Simulation summary

Task: estimate the SevenNet-0 (machine-learned potential) result for Cs$_2$F$_5$OSb in I4mm.
Answer: isotropic shear modulus μ (Hill approximation) 5.30 GPa, VRH Young's modulus 13.80 GPa, C11 17.90 GPa, C12 8.20 GPa, C13 8.15 GPa and C33 19.70 GPa

Q: What does PET-OMAD-S (machine-learned potential) give for Ti10Sn7 in P-31m?
A: The isotropic shear modulus μ (Hill approximation) is 57.42 GPa, the VRH Young's modulus is 145.5 GPa, the C11 is 190.0 GPa, the C12 is 75.84 GPa, the C13 is 49.09 GPa and the C33 is 208.9 GPa.

Q: What does PET-OMAD-S (machine-learned potential) give for Al$_2$AsIn$_3$P$_4$ in C2?
A: The isotropic shear modulus μ (Hill approximation) is 32.58 GPa, the VRH Young's modulus is 84.40 GPa, the Hill-averaged Poisson ratio is 0.295, the hardness (Vickers, empirical estimate) is 4.920 GPa, the polycrystalline P-wave velocity is 5.181 km s⁻¹ and the speed of sound (shear waves, polycrystal) is 2.792 km s⁻¹.

Task: estimate the MACE-MPA-0 (machine-learned potential) result for CoPd$_2$ in I4/mmm.
Answer: isotropic shear modulus μ (Hill approximation) 77.42 GPa, VRH Young's modulus 202.8 GPa, C11 296.1 GPa, C12 74.79 GPa, C13 150.1 GPa and C33 259.7 GPa

Task: estimate the rigid-ion Morse (force field) result for Mg$_4$O$_8$TiZr in P$\bar{1}$.
Answer: isotropic shear modulus μ (Hill approximation) 42.48 GPa, VRH Young's modulus 116.4 GPa, Γ-point frequency of the computational cell's topmost phonon branch 831.4 cm^-1, mixing enthalpy with respect to C2/m Mg$_2$ZrO$_4$ and C2/m Mg$_2$TiO$_4$ 6.388 meV/atom, Hill-averaged Poisson ratio 0.370 and polycrystalline P-wave velocity 7.732 km s⁻¹

Q: What does PET-MAD-S 1.6 (machine-learned potential) give for FrH$_5$Rb$_4$ in Immm?
A: The isotropic shear modulus μ (Hill approximation) is 8.43 GPa, the VRH Young's modulus is 20.59 GPa, the Hill-averaged Poisson ratio is 0.221, the polycrystalline P-wave velocity is 2.678 km s⁻¹, the speed of sound (shear waves, polycrystal) is 1.603 km s⁻¹ and the Debye temperature (elastic) is 172.2 K.

Q: What does PET-OMAD-S (machine-learned potential) give for Cd$_2$HgMg$_3$S$_8$Zn$_2$ in C2?
A: The isotropic shear modulus μ (Hill approximation) is 19.92 GPa, the VRH Young's modulus is 53.95 GPa, the Γ-point frequency of the computational cell's topmost phonon branch is 358.0 cm^-1, the mixing enthalpy with respect to C2 CdHg$_2$ZnS$_4$ and C2 CdMg$_2$ZnS$_4$ is -0.214 meV/atom, the Hill-averaged Poisson ratio is 0.354 and the polycrystalline P-wave velocity is 4.646 km s⁻¹.

Task: estimate the SevenNet-0 (machine-learned potential) result for GeHf$_2$O$_{16}$SiTi$_4$ in Immm.
Answer: isotropic shear modulus μ (Hill approximation) 101.8 GPa, VRH Young's modulus 261.7 GPa, Γ-point frequency of the computational cell's topmost phonon branch 781.4 cm^-1, Hill-averaged Poisson ratio 0.285, polycrystalline P-wave velocity 7.631 km s⁻¹ and speed of sound (shear waves, polycrystal) 4.185 km s⁻¹

Task: estimate the MACE-MPA-0 (machine-learned potential) result for RuTaTi$_4$ in C2/m.
Answer: isotropic shear modulus μ (Hill approximation) 51.22 GPa, VRH Young's modulus 139.3 GPa, Hill-averaged Poisson ratio 0.360, polycrystalline P-wave velocity 5.392 km s⁻¹, speed of sound (shear waves, polycrystal) 2.519 km s⁻¹ and Debye temperature (elastic) 333.5 K

Task: estimate the PET-OMat-S (machine-learned potential) result for AlCu$_2$InTe$_4$ in I$\bar{4}$2m.
Answer: isotropic shear modulus μ (Hill approximation) 20.21 GPa, VRH Young's modulus 52.97 GPa, C11 63.28 GPa, C12 38.97 GPa, C13 37.94 GPa and C33 62.67 GPa

Q: What does PET-OMAD-S (machine-learned potential) give for Mg$_2$Rh in Cmcm?
A: The isotropic shear modulus μ (Hill approximation) is 40.21 GPa, the VRH Young's modulus is 104.3 GPa, the Hill-averaged Poisson ratio is 0.297, the polycrystalline P-wave velocity is 5.189 km s⁻¹, the speed of sound (shear waves, polycrystal) is 2.787 km s⁻¹ and the Debye temperature (elastic) is 366.1 K.

Q: What does SevenNet-0 (machine-learned potential) give for Au$_4$In$_8$TiZr$_3$ in I4/mmm?
A: The isotropic shear modulus μ (Hill approximation) is 13.52 GPa, the VRH Young's modulus is 38.58 GPa, the Γ-point frequency of the computational cell's topmost phonon branch is 161.3 cm^-1, the mixing enthalpy with respect to P4/mmm TiAuIn$_2$ and P4/mmm ZrAuIn$_2$ is 1.020 meV/atom, the Hill-averaged Poisson ratio is 0.427 and the polycrystalline P-wave velocity is 3.260 km s⁻¹.